Simulation summary

ωB97M-V/SMD//B3LYP-D4 gives the aqueous cleavage of the Si-H bond of SiH(NH2)2-H (a cluster model of hydrogen-rich nitride or polysilazane) by HF2⁻ (3 further explicit waters, etchant at 1 mol/L, associative path) (remark: this method missed its lab check) an electronic energy of the entrance-channel complex relative to the separated-reactant asymptote of -38.9 kJ mol⁻¹, a TS1 electronic energy relative to the free reactants (Si-F bond forms) of -30.2 kJ mol⁻¹, an Eel(INT1, adduct) − Eel(separated reactants) of -102.8 kJ mol⁻¹, an electronic energy of the second transition state relative to the separated reactants (Si-O forms and 2 H transfers) of -27.5 kJ/mol, a ΔE_elec of INT2 (adduct) vs. separated reactants of -125.5 kJ mol⁻¹ and a relative electronic energy of TS3 (Si-H scission, separated reactants set to zero) of -31.6 kJ mol⁻¹.
r2SCAN+rVV10 predicts that the reaction Te-O + H2O → Te-OH + H-O of one molecule with one Te-O bond in amorphous phase of TeO2 (single typical site: bond length 1.86 Å, Te under attack with 4 O neighbors, departing O with 2 Te neighbors and a bond angle of 156°) (remark: this method missed its lab check on reaction energies; a learned potential made the glass) has a product-state energy with the free molecule plus empty glass as the zero of energy (negative = more stable) of 0.18 eV.
HSE gives Au on Ge's site in Ge4SeS3 (space group P-1) (an ordered alloy, on the 2i site with 2 S + 1 Se neighbours at a mean 2.48 Å) a d_min(Au–S), q = +1 of 2.36 angstrom, an off-center displacement of Au (charge state +1) of 0.88 angstrom, a d_min(Au–S), q = 0 of 2.32 angstrom, an off-center displacement of Au (charge state 0) of 0.92 angstrom, a d_min(Au–S), q = -1 of 2.30 angstrom and an off-center displacement of Au (charge state -1) of 1.06 angstrom.
B3LYP-D4/C-PCM gives the TS2 structure for aqueous-phase Si–O scission of SiF3-OSi(OH)3 (a molecular model of SiO2) by the HF2⁻ anion (2 further explicit waters, etchant at 1 mol/L, associative path; at this point: Si-F forms and H transfer) a length of the Si–O bond to the leaving group of 1.689 angstrom, an imaginary-mode frequency νi (magnitude) of 136 1/cm, a forming Si–F bond distance of 2.336 angstrom and an entering group–reaction centre–leaving group angle of 84 degrees.
r2SCAN+rVV10//rev-vdW-DF2 predicts that the reaction Al(acac)I* → AlI* + acac* on Al-terminated NiAl(100) (acac: acetylacetonate) (remark: the same calculation in rev-vdW-DF2 missed its lab check) has a barrier height from the adsorbed reactant to the transition state of 1.13 eV.
DD-r2SCAN gives H at an interstitial site in c-BAs (spin state with total moment 1 μB for defect charge 0 and 0 μB for defect charge -1, metastable form of the defect at charge -1) a mass-weighted lattice relaxation ΔQ between the 0 and -1 charge states of 1.70 amu^½ Å and a max. atomic displacement, 0/-1 of 0.19 angstrom.
DD-PBE0 on HSE06 geometries gives Se at the C position in 4H-SiC (4H polytype, charge +1, spin 1/2, on the hexagonal site of C, about Cs symmetry, nucleus: Si with 4 C at 1.88 to 1.90 Å, 2.68 Å from the atom with the most spin) (remark: the isotropic part lacks core polarization) a Fermi-contact hyperfine coupling a for silicon-29 of 3.68 MHz and a ²⁹Si dipolar hyperfine coupling T (A∥ = a_iso + 2T) of -2.03 MHz.
transition-state theory on RPBE with PBEsol's prefactor predicts that an isolated Pt adatom at a close-packed step edge of Nb(110) (remark: the same calculation in r2SCAN+rVV10 missed its lab check on barriers; the slab's magnetism may be an artefact) has a terrace diffusion hop rate per path at 25 °C of 2600 s⁻¹, a terrace diffusion hop rate per path at 100 °C of 140000 s⁻¹, a terrace diffusion hop rate per path at 250 °C of 1.4e+07 s⁻¹ and a terrace diffusion hop rate per path at 400 °C of 1.7e+08 s⁻¹.
DFT-LDA predicts that HfO2, tetragonal, S.G. P42/nmc, cation sites 3.12% Sr and 6.25% Nb (zero external stress, random alloy modelled by one Hf29Nb2SrO64 SQS) (remark: not checked against measurements; the tetragonal cell is distorted, and is tetragonal only on average) has a one third of the trace of the optical dielectric tensor of 5.29.
RPBE//rev-vdW-DF2 predicts that the dissociation of adsorbed WBr5 into adsorbed WBr4 and Br on I-covered, Si-terminated tetragonal WSi2(112) (5.6 I nm⁻²) (in-plane cell area 1.24 nm²) (remark: the layer has a lower arrangement that the search missed; the surface itself rearranges; the layer rearranges into a higher form than its reference, and a lower one may exist; may include a further rebuilding of the surface; any barrier to entering the layer is left out) has a saddle-point energy with respect to the gaseous reactant of 1.81 eV.
transition-state theory on rev-vdW-DF2 predicts that an individual oxygen adatom on the surface of monolayer 1T-PtS2 (remark: the same calculation in r2SCAN+rVV10 missed its lab check on barriers; the prefactor is assumed, and may be tenfold off) has a single-path hopping rate in the most favorable direction at 25 °C of 2.6e-26 s⁻¹, a single-path hopping rate in the most favorable direction at 100 °C of 1.7e-18 s⁻¹, a single-path hopping rate in the most favorable direction at 250 °C of 1.5e-09 s⁻¹ and a single-path hopping rate in the most favorable direction at 400 °C of 0.00014 s⁻¹.
HSE06 on r2SCAN geometries gives an O atom (bonded to 3 Ga; 2.51 Å from the defect) at an O vacancy with one H 3.6 Å away (charge -1; as H on metal; the missing O was bonded to 1 In and 2 Ga; the metals nearest to the vacant site are In at 1.5 Å, Ga at 1.7 Å, In at 2.5 Å, Ga at 3.0 Å and Ga at 3.3 Å) in amorphous In-Ga-O with In:Ga = 1:2 (remark: such values missed their lab check; a learned potential made the glass; metals trap two of the electrons, and in HSE06 such forms are almost never as stable as charge +1) a ¹⁷O QCC (C_Q) of 4.98 MHz.
r²SCAN predicts that an O atom (bonded to 2 In and 2 Ga; 2.89 Å from the defect) at interstitial H (charge +1; as a hydroxyl; nearest metals Ga at 2.4 Å, In at 2.6 Å, Ga at 2.7 Å, Ga at 2.7 Å and In at 3.2 Å) in amorphous In-Ga-Zn oxide (In:Ga:Zn = 3:2:1) (remark: not checked against measurements; a learned potential made the glass; without the cell's charged background, about 0.2 eV higher per unit of positive charge; with the core hole its sign may differ) has an O 1s binding energy shift in the initial-state approximation, relative to the O mean in the pristine film of 0.39 eV and an O 1s binding energy shift in the initial-state approximation, relative to the same atom without the defect of 0.03 eV.
r2SCAN+rVV10 gives the band of the antisymmetric deformation of GeH3 bonded to Si (4 modes per cell) at the reacting site after the step Ge2H6(g) → GeH3* + GeH3* (at two neighbouring top atoms (bare Si and bare Si)) on otherwise H-covered Si(111) (1.2 nm² cell) (remark: the product may have lower forms) a mean harmonic wavenumber weighted by IR intensity of 876 1/cm and a harmonic frequency with H replaced by D of 623 1/cm.
HSE06 on r2SCAN geometries gives a Ga atom (neighbours O at 1.80, 1.83, 1.88 and 1.93 Å; nearest metal Zn at 2.85 Å; 6.35 Å from the defect) at an O vacancy holding one H (charge 0; as H on metal; the missing O was bonded to 1 Ga and 3 Zn; nearest metals Ga at 1.7 Å, Zn at 2.0 Å, Zn at 2.8 Å, Zn at 3.1 Å and Ga at 3.5 Å) in amorphous Ga-Zn oxide (Ga:Zn = 1:2) (remark: a learned potential made the glass; the structure isn't a minimum in HSE06; it may ionize in a larger cell; this form is never the stable one in HSE06) a s-orbital spin population in the atom's PAW sphere of 0.004 electrons, a p spin population ρp inside the atom's PAW sphere of 0.000 electrons and a local d spin magnetization in the PAW sphere of 0.001 electrons.
DD-r2SCAN gives Tc at the Zr position in m-ZrO2 (M_tot = 2 μ_B at q = +1, M_tot = 3 μ_B at q = 0) (remark: the host also self-traps holes; such barriers missed their lab check, and real ones can be far lower) a non-radiative hole-capture barrier by Marcus theory, starting from charge state 0 of 0.08 eV.
binary-encounter-Bethe (BEB) theory on G0W0 levels//ωB97X-D3(BJ) gives gaseous SnCl2(OiPr) (name: dichloro(isopropoxo)tin) (remark: not checked against measurements) a Maxwellian-averaged ionization rate coefficient at an electron temperature of 2 eV of 4.2e-16 m³/s, a Maxwellian-averaged ionization rate coefficient at an electron temperature of 3 eV of 3.8e-15 m³/s, a Maxwellian-averaged ionization rate coefficient at an electron temperature of 5 eV of 2.7e-14 m³/s and a Maxwellian-averaged ionization rate coefficient at an electron temperature of 10 eV of 1.5e-13 m³/s.
r2SCAN-D4//ωB97X-D3(BJ) predicts that the gas-phase reaction Ru(dmbd)(CO)2 + Si(CH3)(OSiH3)3 → Ru(Si(OSiH3)3)(dmbd)(CH3)(CO)2 (second reactant: a molecular model of a methyl; surface modeled: a low-k organosilicate; dmbd: 2,3-dimethylbutadiene) (remark: not checked against measurements; part of the path wasn't followed, so the barrier may be higher) has an enthalpy of activation at 298 K (singlet pathway, from separated reactants) of 35.3 kJ mol⁻¹.
r2SCAN+rVV10 gives polar orthorhombic (Pca21) HfO2 with Mg on 6.25% of the cation sites and compensating vacancies on 3.12% of the O sites ((001) film at -2% biaxial strain, one quasi-random Hf30Mg2O62 cell, single domain, axis 1 the long one and 3 along the polarization as counted from fluorite) (remark: not checked against measurements) a stiffness coefficient C44 of 75 GPa, a stiffness coefficient C55 of 88 GPa and a stiffness coefficient C66 of 122 GPa.
rev-vdW-DF2 gives solid FePb2(hfac)6 (molecular crystal, space group P-1, 1 formula unit per primitive cell, disorder removed by choosing one ordered configuration) (remark: this method missed its lab check on differences between like compounds; melting and decomposition are ignored; this method overstates metal-organics' vapor pressures, on average over tenfold; a very soft mode may overstate the entropy and pressure; this functional's sublimation energies depend on the pseudopotentials) a log10 VP (Pa, 25 °C) of -11.5, a log10 VP (Pa, 175 °C) of 0.1, a log10 VP (Pa, 225 °C) of 2.3, a log10 VP (Pa, 275 °C) of 4.2 and a sublimation temperature at 1 Torr vapor pressure of 493 K.
r2SCAN on HSE06 geometries predicts that Sc at the Hf position in monoclinic HfO2 (space group P2_1/c, #14) (charge +1, spin 1, about C1 symmetry, nucleus: O with 2 Hf at 2.16 to 2.27 Å and 1 Sc at 2.19 Å, 2.72 Å from the atom with the most spin) (remark: a lower, rearranged state exists) has an eQV_zz/h at the ¹⁷O nucleus of -10.7 MHz and a Voronoi spin population of the atom of 0.701 electrons.
HSE predicts that Li at the Al position next to Li at the Al position in wurtzite AlN (space group P6_3mc, #186) (lowest-energy configuration for each charge state) (remark: the pair may not be bound; not checked against measurements) has a trace of the relaxation volume tensor for q = -3, EF at the VBM of 8.2 Å³, a charge-state -3 relaxation volume, Fermi level pinned to the conduction band edge of -12.8 Å³, a slope of defect formation energy vs. (001) biaxial tensile strain, charge state -3, Fermi level at VBM of -543 meV/%, a rate of change of the formation energy with uniaxial-stress tensile strain along [100], q = -3, Fermi energy at the valence band edge, lowest value over orientations of -196 meV/% and a strain coefficient of the formation energy (tension positive) for uniaxial loading along [100] with free lateral relaxation, most positive over orientations, charge -3, Fermi level at EV of -192 meV/%.
r²SCAN predicts that polar orthorhombic (Pca21) HfO2 with La on 6.25% of the cation sites and Nb on 6.25% of the cation sites ((001) film at +2% biaxial strain, one quasi-random Hf28La2Nb2O64 cell, uniform polarization reversal through the tetragonal structure) (remark: not checked against measurements; the tetragonal structure is distorted) has an energy of the switched state referenced to the as-built state, dopants staying on the same sites of -5.7 meV per formula unit and a spontaneous polarization Ps (half the switched charge along c) of 39.0 μC/cm2.
r2SCAN molecular dynamics gives one impact of a neutral 15 eV Ar atom on Si0.5Ge0.5(100)-(2×1), with one Cl on each dimer atom (incident along the normal, aimed at a point 0.1 Å from the middle of the widest gap between the top atoms, on a line that passes 1.85 Å from Ge 1.2 Å below the top and 0.23 Å from Ge 2.5 Å below the top, slab at 0 K, depths below the host's highest atom, negative above it) (remark: one trajectory, not a mean) a potential energy change at 48.1 fs of 1.01 eV, a potential energy change at 56.2 fs of 3.33 eV, a potential energy change at 71.6 fs of 11.19 eV, a potential energy change at 101.1 fs of 7.47 eV, a potential energy change at 155.1 fs of 9.79 eV and a potential energy change at 191.1 fs of 10.03 eV.